Simulation summary

With r2SCAN, we obtain for LaIr2In5 (space group Immm) a reflectivity at 450 nm of 47 %, a reflectivity at 550 nm of 52 %, a reflectivity at 633 nm of 52 % and a reflectivity at 650 nm of 52 %.

With r2SCAN, we obtain for Sc3Rh7P4 (space group C2/m, #12) a shear modulus μ of 82.9 GPa, a modulus of elasticity of 218 GPa, a transverse contraction ratio of 0.31, a crystal density of 7.93 g/cc, a bulk modulus of elasticity of 194 GPa and a universal anisotropy index (5G_V/GR + KV/KR − 6) of 0.17.